Simulation summary

Formula	Space group	Method	Result	measured
silicon	#63	HSE06	theoretical E_g^dir 1.87 eV; theoretical fundamental gap including spin–orbit effects 1.85 eV	Si (Fd-3m): smallest direct gap = 3.4 eV (300 K); Si (diamond, Fd-3m): band gap = 1.14 eV
MgFeTeO6	#149	HSE06	theoretical E_g^dir 1.96 eV; theoretical fundamental gap including spin–orbit effects 1.84 eV	-
LiSb(BO3)2	P21/c	HSE06	theoretical E_g^dir 5.55 eV; theoretical fundamental gap including spin–orbit effects 5.49 eV; theoretical direct band gap with SOC 5.56 eV	-
Co3Mn(PO4)4	#6	HSE06	theoretical E_g^dir 2.34 eV	-
RbPb2NpCl8	Pmmm	HSE06	theoretical E_g^dir 3.21 eV	-
RbPaN2	#166	HSE06	theoretical E_g^dir 3.31 eV; theoretical fundamental gap including spin–orbit effects 2.72 eV; theoretical direct band gap with SOC 2.91 eV	-
LiTaS3	#12	r²SCAN	theoretical E_g^dir 1.33 eV; theoretical fundamental gap including spin–orbit effects 1.26 eV	-
potassium hexafluoroaurate	#166	GW (G0W0@r²SCAN)	theoretical E_g^dir 6.52 eV; Z factor at the valence band edge 0.77; Z factor at the conduction band edge 0.80; theoretical fundamental gap including spin–orbit effects 6.44 eV; theoretical direct band gap with SOC 6.49 eV	-
Pb2EuS3	#164	HSE06	theoretical E_g^dir 1.02 eV	-
RbHIBr	#6	HSE06	theoretical E_g^dir 4.91 eV; theoretical fundamental gap including spin–orbit effects 4.66 eV; theoretical direct band gap with SOC 4.66 eV	-
YCrO4F	C2/m	HSE06	theoretical E_g^dir 3.97 eV; theoretical fundamental gap including spin–orbit effects 3.78 eV	-
La6PtO12	#148	HSE06	theoretical E_g^dir 1.06 eV	-